Simulation summary

formula & method & remark & k$_{min}$(300 K) in the Cahill-Pohl model [W/mK] & Cahill–Pohl κ$_{min}$(T → ∞) [W/mK] & v$_L$ [km s⁻¹] & shear wave speed [km s⁻¹] \\
\hline
Hf$_{0.48}$Si$_{0.35}$Al$_{0.17}$O$_x$ glass & r2SCAN+rVV10 & a learned potential made the glass & 0.96 & 1.1 & 4.98 & 2.72 \\
silicon zirconium oxide glass (Zr/(Si+Zr) = 0.13) & r2SCAN+rVV10 & a learned potential made the glass; the cells have voids & 0.93 & 1.0 & 5.12 & 3.12 \\
Si-Mg-O-N glass (cation ratio Si:Mg = 58:42, N/(N+O) = 0.26) & r2SCAN+rVV10 & a learned potential made the glass & 1.3 & 1.7 & 7.49 & 4.13 \\
amorphous In92Hf8 oxide & r2SCAN+rVV10 & a learned potential made the glass & 0.88 & 0.98 & 4.97 & 2.44 \\
Zr-Si-La-O-N glass (cation ratio Zr:Si:La = 55:37:8, N/(N+O) = 0.21) & r2SCAN+rVV10 & a learned potential made the glass & 1.1 & 1.3 & 6.04 & 3.15 \\
amorphous In63Sn23Si8W6 oxide & r2SCAN+rVV10 & a learned potential made the glass & 0.87 & 0.97 & 4.82 & 2.45 \\
Al$_{0.54}$Ba$_{0.25}$Si$_{0.16}$Sr$_{0.05}$O$_x$ glass & r2SCAN+rVV10 & a learned potential made the glass & 0.88 & 0.98 & 5.09 & 2.74 \\
Hf-Y-Al-O-N glass (cation ratio Hf:Y:Al = 51:28:21, N/(N+O) = 0.47) & r2SCAN+rVV10 & a learned potential made the glass & 0.90 & 1.0 & 4.96 & 2.55 \\
amorphous As27Ge18Se55 & r2SCAN+rVV10 & a learned potential made the glass; its conductivities tend to be high & 0.27 & 0.27 & 2.26 & 1.21 \\
B$_{0.56}$Ca$_{0.38}$Al$_{0.06}$O$_x$ glass & r2SCAN+rVV10 & a learned potential made the glass & 1.1 & 1.3 & 6.06 & 3.12 \\
indium zinc tin oxide glass (In$_{0.61}$Zn$_{0.3}$Sn$_{0.09}$O$_{1.395}$) & r2SCAN+rVV10 & a learned potential made the glass & 0.89 & 0.99 & 4.94 & 2.44 \\
arsenic-selenium-sulfur glass (10 at.% As, 60 at.% Se and 30 at.% S) & r2SCAN+rVV10 & a learned potential made the glass; its conductivities tend to be high & 0.25 & 0.25 & 2.12 & 1.13 \\
Zr$_{0.54}$Hf$_{0.38}$Ba$_{0.08}$O$_x$ glass & r2SCAN+rVV10 & a learned potential made the glass & 0.94 & 1.0 & 5.10 & 2.66 \\
amorphous Ta69Si23Al8 oxide & r2SCAN+rVV10 & a learned potential made the glass & 0.77 & 0.82 & 4.03 & 2.33 \\
Si-Al-O-N glass (cation ratio Si:Al = 80:20, N/(N+O) = 0.48) & r2SCAN+rVV10 & a learned potential made the glass & 1.4 & 1.9 & 8.22 & 4.78 \\
amorphous Zn60Sn40 oxide & r2SCAN+rVV10 & a learned potential made the glass & 0.97 & 1.1 & 5.19 & 2.61 \\